DFT results

TiCoB [Cmcm, no. 63]; PBEsol, quasi-harmonic to first order; average linear thermal expansion coefficient at room temperature (PBEsol): 6.4 ×10⁻⁶ K⁻¹; linear thermal expansivity α averaged from 300 K to 1000 K using the PBEsol functional: 7.5 ×10⁻⁶ K⁻¹; average Grüneisen parameter at room temperature (PBEsol): 1.29; (∂P/∂T)_V at room temperature from PBEsol: 4.09 MPa/K
Ta3V3C [Fd-3m, no. 227]; PBEsol, quasi-harmonic to first order; average linear thermal expansion coefficient at room temperature (PBEsol): 5.0 ×10⁻⁶ K⁻¹; linear thermal expansivity α averaged from 300 K to 1000 K using the PBEsol functional: 5.5 ×10⁻⁶ K⁻¹; average Grüneisen parameter at room temperature (PBEsol): 1.32; (∂P/∂T)_V at room temperature from PBEsol: 3.48 MPa/K
FeCoB2 [Pmc21]; PBEsol, quasi-harmonic to first order; average linear thermal expansion coefficient at room temperature (PBEsol): 6.8 ×10⁻⁶ K⁻¹; linear thermal expansivity α averaged from 300 K to 1000 K using the PBEsol functional: 8.4 ×10⁻⁶ K⁻¹; average Grüneisen parameter at room temperature (PBEsol): 1.58; (∂P/∂T)_V at room temperature from PBEsol: 6.31 MPa/K
Ag4Zn [I4/m, no. 87]; PBEsol, quasi-harmonic to first order; average linear thermal expansion coefficient at room temperature (PBEsol): 18.9 ×10⁻⁶ K⁻¹; average Grüneisen parameter at room temperature (PBEsol): 2.58; (∂P/∂T)_V at room temperature from PBEsol: 6.48 MPa/K